Computed values

- MgZr3Tc2 (space group P4/mmm): DFT (r2SCAN) formation energy -0.30 eV/atom